Simulation summary

| Crystal | Space group | Method | PBEsol volume at 300 K including vibrational effects [Å³ per atom] |
|---|---|---|---|
| ordered Mg0.25Zn0.75Te | P-4m2 | PBEsol, at 300 K with vibrations | 29.44 |
| ordered ThAuIn0.5Al0.5 | P-4m2 | PBEsol, at 300 K with vibrations | 26.04 |